crystal  symmetry  case  functional  remark  result
alpha-quartz SiO2  No. 154  Cu(i)–Al(Si) pair, lowest formation energy configuration for each q  DD-r2SCAN  not checked against measurements  P_min (q = 0), lowest principal value of the elastic dipole tensor P_ij (P > 0 for expansion) 2.9 eV; middle principal value of the elastic dipole tensor P_ij at q = 0 (positive = expands the crystal) 4.2 eV; largest principal value of the elastic dipole tensor in charge state 0 (positive for lattice expansion) 6.6 eV
sinoite (Si2N2O)  -  O(N)–N(O) pair, lowest formation energy configuration for each q  DD-r2SCAN  not checked against measurements  algebraically smallest eigenvalue of P_ij, the elastic dipole tensor, in the -2 charge state with E_F at the valence-band edge (positive if the crystal expands) -4.8 eV; middle principal elastic dipole moment at charge -2, Fermi level at VBM (sign convention: positive expands the crystal) 0.1 eV; maximum principal elastic dipole, charge -2, E_F − E_VBM = 0 (positive for expansion) 9.1 eV
Ge  -  Sb(Ge)–As(Ge) pair, lowest formation energy configuration for each q  r2SCAN meta-GGA  -  P_min (q = 0), lowest principal value of the elastic dipole tensor P_ij (P > 0 for expansion) 4.6 eV; middle principal value of the elastic dipole tensor P_ij at q = 0 (positive = expands the crystal) 4.6 eV; largest principal value of the elastic dipole tensor in charge state 0 (positive for lattice expansion) 10.6 eV
MgO  -  V(Mg)–Sc(Mg) pair, lowest formation energy configuration for each q  HSEsol  the supercell may bias an open shell's anisotropy; not checked against measurements  P_min (q = 0), lowest principal value of the elastic dipole tensor P_ij (P > 0 for expansion) 3.3 eV; middle principal value of the elastic dipole tensor P_ij at q = 0 (positive = expands the crystal) 5.3 eV; largest principal value of the elastic dipole tensor in charge state 0 (positive for lattice expansion) 6.0 eV
wurtzite GaN  P63mc  Mn on Ga's site next to interstitial F, in its lowest form at each charge  DD-r2SCAN  not checked against measurements  algebraically smallest eigenvalue of P_ij, the elastic dipole tensor, in the -1 charge state with E_F at the valence-band edge (positive if the crystal expands) 8.8 eV; middle principal elastic dipole moment at charge -1, Fermi level at VBM (sign convention: positive expands the crystal) 11.7 eV; maximum principal elastic dipole, charge -1, E_F − E_VBM = 0 (positive for expansion) 15.1 eV
AlN  -  Mg(Al)–Ge(Al) pair, lowest formation energy configuration for each q  DD-r2SCAN  not checked against measurements  P_min (q = 0), lowest principal value of the elastic dipole tensor P_ij (P > 0 for expansion) 6.1 eV; middle principal value of the elastic dipole tensor P_ij at q = 0 (positive = expands the crystal) 6.7 eV; largest principal value of the elastic dipole tensor in charge state 0 (positive for lattice expansion) 7.4 eV
Si  -  F(i)–Se(Si) pair, lowest formation energy configuration for each q  HSE06 hybrid DFT  -  P_min (q = 0), lowest principal value of the elastic dipole tensor P_ij (P > 0 for expansion) 3.4 eV; middle principal value of the elastic dipole tensor P_ij at q = 0 (positive = expands the crystal) 4.4 eV; largest principal value of the elastic dipole tensor in charge state 0 (positive for lattice expansion) 19.3 eV
GaAs  -  point defect Mo(i), lowest formation energy configuration for each q  DD-r2SCAN  -  algebraically smallest eigenvalue of P_ij, the elastic dipole tensor, in the +2 charge state with E_F at the valence-band edge (positive if the crystal expands) 5.2 eV; middle principal elastic dipole moment at charge +2, Fermi level at VBM (sign convention: positive expands the crystal) 6.7 eV; maximum principal elastic dipole, charge +2, E_F − E_VBM = 0 (positive for expansion) 6.7 eV
cubic Y2O3  No. 206  V(Y)–Fe(Y) pair, minimum-energy geometry along the jump path  DFT (PBEsol)  a rival form or path lies close; the supercell may bias an open shell's anisotropy; not checked against measurements  algebraically smallest eigenvalue of P_ij, the elastic dipole tensor, in the -3 charge state with E_F at the valence-band edge (positive if the crystal expands) -1.4 eV; middle principal elastic dipole moment at charge -3, Fermi level at VBM (sign convention: positive expands the crystal) 2.9 eV; maximum principal elastic dipole, charge -3, E_F − E_VBM = 0 (positive for expansion) 10.9 eV
4H-SiC  -  B(Si)–Al(Si) pair, lowest formation energy configuration for each q  HSE06 hybrid DFT  not checked against measurements  algebraically smallest eigenvalue of P_ij, the elastic dipole tensor, in the -1 charge state with E_F at the valence-band edge (positive if the crystal expands) -2.7 eV; middle principal elastic dipole moment at charge -1, Fermi level at VBM (sign convention: positive expands the crystal) -0.8 eV; maximum principal elastic dipole, charge -1, E_F − E_VBM = 0 (positive for expansion) 4.3 eV
theta-Al2O3  C2/m  F on O's site next to F on O's site, in its lowest form at each charge  DD-r2SCAN  not checked against measurements  P_min (q = 0), lowest principal value of the elastic dipole tensor P_ij (P > 0 for expansion) 3.5 eV; middle principal value of the elastic dipole tensor P_ij at q = 0 (positive = expands the crystal) 9.1 eV; largest principal value of the elastic dipole tensor in charge state 0 (positive for lattice expansion) 11.5 eV
monoclinic Ga2O3  -  Ga(i)–Ca(Ga) pair, lowest formation energy configuration for each q  r2SCAN meta-GGA  not checked against measurements  algebraically smallest eigenvalue of P_ij, the elastic dipole tensor, in the +2 charge state with E_F at the valence-band edge (positive if the crystal expands) 14.6 eV; middle principal elastic dipole moment at charge +2, Fermi level at VBM (sign convention: positive expands the crystal) 17.3 eV; maximum principal elastic dipole, charge +2, E_F − E_VBM = 0 (positive for expansion) 32.0 eV
monoclinic ZrO2  No. 14  Ti(Zr)–C(O) pair, lowest formation energy configuration for each q  r2SCAN meta-GGA  not checked against measurements  algebraically smallest eigenvalue of P_ij, the elastic dipole tensor, in the -2 charge state with E_F at the valence-band edge (positive if the crystal expands) -1.9 eV; middle principal elastic dipole moment at charge -2, Fermi level at VBM (sign convention: positive expands the crystal) 1.8 eV; maximum principal elastic dipole, charge -2, E_F − E_VBM = 0 (positive for expansion) 8.8 eV
ZrSiO4  I41/amd  N on O's site next to Y on Zr's site, in its lowest form at each charge  HSE06 hybrid DFT  the pair may not be bound; not checked against measurements  algebraically smallest eigenvalue of P_ij, the elastic dipole tensor, in the -2 charge state with E_F at the valence-band edge (positive if the crystal expands) 16.4 eV; middle principal elastic dipole moment at charge -2, Fermi level at VBM (sign convention: positive expands the crystal) 16.6 eV; maximum principal elastic dipole, charge -2, E_F − E_VBM = 0 (positive for expansion) 22.2 eV
rutile GeO2  No. 136  point defect Be(i), minimum-energy geometry along the jump path  r2SCAN meta-GGA  not checked against measurements  algebraically smallest eigenvalue of P_ij, the elastic dipole tensor, in the +2 charge state with E_F at the valence-band edge (positive if the crystal expands) 7.5 eV; middle principal elastic dipole moment at charge +2, Fermi level at VBM (sign convention: positive expands the crystal) 11.6 eV; maximum principal elastic dipole, charge +2, E_F − E_VBM = 0 (positive for expansion) 11.6 eV
HfZrO4  No. 7  Y(Zr)–C(O) pair, atomically ordered alloy, global-minimum geometry for each charge state q  HSE06 hybrid DFT  not checked against measurements  algebraically smallest eigenvalue of P_ij, the elastic dipole tensor, in the +1 charge state with E_F at the valence-band edge (positive if the crystal expands) 8.1 eV; middle principal elastic dipole moment at charge +1, Fermi level at VBM (sign convention: positive expands the crystal) 12.0 eV; maximum principal elastic dipole, charge +1, E_F − E_VBM = 0 (positive for expansion) 21.2 eV
monoclinic HfO2  P21/c  S on O's site next to a vacancy of O, in its lowest form at each charge  DD-r2SCAN  not checked against measurements  algebraically smallest eigenvalue of P_ij, the elastic dipole tensor, in the +2 charge state with E_F at the valence-band edge (positive if the crystal expands) 6.1 eV; middle principal elastic dipole moment at charge +2, Fermi level at VBM (sign convention: positive expands the crystal) 12.6 eV; maximum principal elastic dipole, charge +2, E_F − E_VBM = 0 (positive for expansion) 17.1 eV
rhombohedral perovskite LaAlO3  -  V(Al)–Si(Al) pair, lowest formation energy configuration for each q  DD-r2SCAN  rough, as the host's stress is far from linear; not checked against measurements  algebraically smallest eigenvalue of P_ij, the elastic dipole tensor, in the -2 charge state with E_F at the valence-band edge (positive if the crystal expands) 3.7 eV; middle principal elastic dipole moment at charge -2, Fermi level at VBM (sign convention: positive expands the crystal) 4.7 eV; maximum principal elastic dipole, charge -2, E_F − E_VBM = 0 (positive for expansion) 5.8 eV
zinc-blende InP  F-43m  C on P's site next to interstitial H, in its lowest form at each charge  DD-r2SCAN  -  P_min (q = 0), lowest principal value of the elastic dipole tensor P_ij (P > 0 for expansion) -4.9 eV; middle principal value of the elastic dipole tensor P_ij at q = 0 (positive = expands the crystal) -4.9 eV; largest principal value of the elastic dipole tensor in charge state 0 (positive for lattice expansion) -0.1 eV
ZnO  -  Li(Zn)–Li(Zn) pair, lowest formation energy configuration for each q  HSEsol  not checked against measurements  algebraically smallest eigenvalue of P_ij, the elastic dipole tensor, in the -1 charge state with E_F at the valence-band edge (positive if the crystal expands) -3.8 eV; middle principal elastic dipole moment at charge -1, Fermi level at VBM (sign convention: positive expands the crystal) -3.4 eV; maximum principal elastic dipole, charge -1, E_F − E_VBM = 0 (positive for expansion) -2.8 eV
cubic Sc2O3  Ia-3  N on O's site next to a vacancy of Sc, in its lowest form at each charge  r2SCAN meta-GGA  not checked against measurements  algebraically smallest eigenvalue of P_ij, the elastic dipole tensor, in the +4 charge state with E_F at the valence-band edge (positive if the crystal expands) 6.8 eV; middle principal elastic dipole moment at charge +4, Fermi level at VBM (sign convention: positive expands the crystal) 12.7 eV; maximum principal elastic dipole, charge +4, E_F − E_VBM = 0 (positive for expansion) 18.9 eV
CdTe  -  V(Cd)–Cl(Te) pair, lowest formation energy configuration for each q  HSE06 hybrid DFT  not checked against measurements  algebraically smallest eigenvalue of P_ij, the elastic dipole tensor, in the -1 charge state with E_F at the valence-band edge (positive if the crystal expands) -7.7 eV; middle principal elastic dipole moment at charge -1, Fermi level at VBM (sign convention: positive expands the crystal) -7.7 eV; maximum principal elastic dipole, charge -1, E_F − E_VBM = 0 (positive for expansion) -5.3 eV
zinc-blende GaP  F-43m  interstitial As, in the lowest form on its migration path  r2SCAN meta-GGA  a rival form or path lies close; not checked against measurements  algebraically smallest eigenvalue of P_ij, the elastic dipole tensor, in the +1 charge state with E_F at the valence-band edge (positive if the crystal expands) 9.6 eV; middle principal elastic dipole moment at charge +1, Fermi level at VBM (sign convention: positive expands the crystal) 12.9 eV; maximum principal elastic dipole, charge +1, E_F − E_VBM = 0 (positive for expansion) 24.3 eV
diamond (C)  -  V(C)–Te(C) pair, minimum-energy geometry along the jump path  DFT (PBEsol)  depends on the cell's size; the same calculation in r2SCAN missed its lab check  P_min (q = 0), lowest principal value of the elastic dipole tensor P_ij (P > 0 for expansion) -4.5 eV; middle principal value of the elastic dipole tensor P_ij at q = 0 (positive = expands the crystal) 45.9 eV; largest principal value of the elastic dipole tensor in charge state 0 (positive for lattice expansion) 45.9 eV